Formula; Method; Remark; Result
amorphous silicon lanthanum zirconium oxynitride (Si0.67La0.2Zr0.13O1.051N0.566); r2SCAN+rVV10; a learned potential made the glass; "mean Born effective charge of lanthanum 4.07 e; mean Born effective charge of nitrogen -2.47 e; mean Born effective charge of oxygen -2.10 e; mean Born effective charge of silicon 3.28 e; mean Born effective charge of zirconium 4.57 e"
amorphous Ta65Ga35 oxide; r2SCAN+rVV10; a learned potential made the glass; "mean Born effective charge of gallium 3.26 e; mean Born effective charge of oxygen -2.27 e; mean Born effective charge of tantalum 5.74 e"
a-Ge0.43Se0.36Te0.21; r2SCAN+rVV10; a learned potential made the glass; "mean Born effective charge of germanium 2.29 e; mean Born effective charge of selenium -1.92 e; mean Born effective charge of tellurium -1.39 e"
a-Bi0.63Pb0.24Zn0.13O1.32; r2SCAN+rVV10; "a learned potential made the glass; the cells have voids"; "mean Born effective charge of bismuth 3.68 e; mean Born effective charge of oxygen -2.48 e; mean Born effective charge of lead 2.80 e; mean Born effective charge of zinc 2.14 e"
a-Te0.64Ge0.14Sb0.14As0.08; r2SCAN+rVV10; a learned potential made the glass; "mean Born effective charge of arsenic 0.82 e; mean Born effective charge of germanium 2.15 e; mean Born effective charge of antimony 3.62 e; mean Born effective charge of tellurium -1.36 e"
a-Hf0.79Al0.15La0.06Ox; r2SCAN+rVV10; a learned potential made the glass; "mean Born effective charge of aluminum 2.96 e; mean Born effective charge of hafnium 4.91 e; mean Born effective charge of lanthanum 4.35 e; mean Born effective charge of oxygen -2.42 e"
amorphous Sb22Ge14Se64; r2SCAN+rVV10; a learned potential made the glass; "mean Born effective charge of germanium 2.53 e; mean Born effective charge of antimony 2.92 e; mean Born effective charge of selenium -1.56 e"
amorphous barium aluminum silicon boron oxynitride (Ba0.39Al0.33Si0.18B0.1O0.787N0.405); r2SCAN+rVV10; a learned potential made the glass; "mean Born effective charge of aluminum 2.48 e; mean Born effective charge of boron 1.54 e; mean Born effective charge of barium 2.63 e; mean Born effective charge of nitrogen -2.30 e; mean Born effective charge of oxygen -2.03 e; mean Born effective charge of silicon 2.91 e"
amorphous Si54Mg26Ti20 oxide; r2SCAN+rVV10; a learned potential made the glass; "mean Born effective charge of magnesium 2.13 e; mean Born effective charge of oxygen -1.83 e; mean Born effective charge of silicon 3.37 e; mean Born effective charge of titanium 4.09 e"
amorphous silicon boron oxynitride (Si0.55B0.45O0.71N0.71); r2SCAN+rVV10; "a learned potential made the glass; the cells have voids"; "mean Born effective charge of boron 2.09 e; mean Born effective charge of nitrogen -2.09 e; mean Born effective charge of oxygen -1.75 e; mean Born effective charge of silicon 3.27 e"
amorphous zirconium hafnium oxynitride (Zr0.61Hf0.39O0.8N0.8); r2SCAN+rVV10; a learned potential made the glass; "mean Born effective charge of hafnium 4.86 e; mean Born effective charge of nitrogen -3.45 e; mean Born effective charge of oxygen -2.79 e; mean Born effective charge of zirconium 5.06 e"
amorphous Ge7Se93; r2SCAN+rVV10; a learned potential made the glass; "mean Born effective charge of germanium 2.34 e; mean Born effective charge of selenium -0.18 e"
a-Bi0.34Ti0.07Te0.59O1.83; r2SCAN+rVV10; a learned potential made the glass; "mean Born effective charge of bismuth 4.45 e; mean Born effective charge of oxygen -2.32 e; mean Born effective charge of tellurium 4.07 e; mean Born effective charge of titanium 4.79 e"
a-Ti0.61Bi0.39O1.8; r2SCAN+rVV10; a learned potential made the glass; "mean Born effective charge of bismuth 4.54 e; mean Born effective charge of oxygen -2.71 e; mean Born effective charge of titanium 5.12 e"
amorphous silicon strontium boron oxynitride (Si0.65Sr0.2B0.15O0.74N0.656); r2SCAN+rVV10; a learned potential made the glass; "mean Born effective charge of boron 1.88 e; mean Born effective charge of nitrogen -2.18 e; mean Born effective charge of oxygen -1.87 e; mean Born effective charge of silicon 3.14 e; mean Born effective charge of strontium 2.47 e"
amorphous Ti71Ta16Zr13 oxide; r2SCAN+rVV10; a learned potential made the glass; "mean Born effective charge of oxygen -2.62 e; mean Born effective charge of tantalum 6.31 e; mean Born effective charge of titanium 5.25 e; mean Born effective charge of zirconium 5.55 e"
amorphous Al89Si11 oxynitride with 50% N; r2SCAN+rVV10; a learned potential made the glass; "mean Born effective charge of aluminum 2.70 e; mean Born effective charge of nitrogen -2.34 e; mean Born effective charge of oxygen -2.04 e; mean Born effective charge of silicon 2.98 e"
amorphous Hf67Si27Zr6 oxide; r2SCAN+rVV10; a learned potential made the glass; "mean Born effective charge of hafnium 4.78 e; mean Born effective charge of oxygen -2.23 e; mean Born effective charge of silicon 3.51 e; mean Born effective charge of zirconium 4.84 e"
a-Al0.5Hf0.33Y0.17O1.66; r2SCAN+rVV10; a learned potential made the glass; "mean Born effective charge of aluminum 2.87 e; mean Born effective charge of hafnium 4.68 e; mean Born effective charge of oxygen -2.18 e; mean Born effective charge of yttrium 3.74 e"
a-Hf0.58Ta0.3Si0.12O2.15; r2SCAN+rVV10; a learned potential made the glass; "mean Born effective charge of hafnium 5.02 e; mean Born effective charge of oxygen -2.35 e; mean Born effective charge of silicon 3.74 e; mean Born effective charge of tantalum 5.72 e"
amorphous Zn64Sn31Ga5 oxide; r2SCAN+rVV10; a learned potential made the glass; "mean Born effective charge of gallium 3.02 e; mean Born effective charge of oxygen -2.07 e; mean Born effective charge of tin 3.93 e; mean Born effective charge of zinc 2.17 e"
amorphous silicon magnesium oxynitride (Si0.71Mg0.29O0.437N0.849); r2SCAN+rVV10; a learned potential made the glass; "mean Born effective charge of magnesium 2.11 e; mean Born effective charge of nitrogen -2.33 e; mean Born effective charge of oxygen -1.98 e; mean Born effective charge of silicon 3.15 e"
amorphous gallium zinc indium oxide (Zn/(Ga+Zn+In) = 0.39, In/(Ga+Zn+In) = 0.22); r2SCAN+rVV10; a learned potential made the glass; "mean Born effective charge of gallium 2.87 e; mean Born effective charge of indium 3.19 e; mean Born effective charge of oxygen -2.03 e; mean Born effective charge of zinc 2.11 e"
amorphous In54Zn46 oxide; r2SCAN+rVV10; a learned potential made the glass; "mean Born effective charge of indium 3.21 e; mean Born effective charge of oxygen -2.14 e; mean Born effective charge of zinc 2.13 e"
a-Al0.68Mg0.22Si0.1O1.44; r2SCAN+rVV10; a learned potential made the glass; "mean Born effective charge of aluminum 2.71 e; mean Born effective charge of magnesium 2.03 e; mean Born effective charge of oxygen -1.81 e; mean Born effective charge of silicon 3.10 e"
a-Se0.63Ge0.18Sn0.13Sb0.06; r2SCAN+rVV10; a learned potential made the glass; "mean Born effective charge of germanium 2.50 e; mean Born effective charge of antimony 3.19 e; mean Born effective charge of selenium -1.62 e; mean Born effective charge of tin 2.96 e"
a-Zr0.58Bi0.19Ti0.16Hf0.07O1.91; r2SCAN+rVV10; a learned potential made the glass; "mean Born effective charge of bismuth 4.38 e; mean Born effective charge of hafnium 4.97 e; mean Born effective charge of oxygen -2.63 e; mean Born effective charge of titanium 4.73 e; mean Born effective charge of zirconium 5.29 e"
amorphous zinc indium oxide (Zn0.8In0.2O1.1); r2SCAN+rVV10; a learned potential made the glass; "mean Born effective charge of indium 3.15 e; mean Born effective charge of oxygen -2.10 e; mean Born effective charge of zinc 2.09 e"
a-Se0.36Sb0.33Te0.31; r2SCAN+rVV10; a learned potential made the glass; "mean Born effective charge of antimony 3.52 e; mean Born effective charge of selenium -2.45 e; mean Born effective charge of tellurium -1.01 e"
a-Si0.45B0.32Al0.23O1.72; r2SCAN+rVV10; "a learned potential made the glass; the cells have voids"; "mean Born effective charge of aluminum 2.67 e; mean Born effective charge of boron 2.20 e; mean Born effective charge of oxygen -1.60 e; mean Born effective charge of silicon 3.21 e"
amorphous Si56N44 at 2.608 g/cm³; r2SCAN+rVV10; a learned potential made the glass; "mean Born effective charge of nitrogen -2.88 e; mean Born effective charge of silicon 2.26 e"
amorphous hafnium oxynitride (HfO1.195N0.537); r2SCAN+rVV10; a learned potential made the glass; "mean Born effective charge of hafnium 4.93 e; mean Born effective charge of nitrogen -3.25 e; mean Born effective charge of oxygen -2.67 e"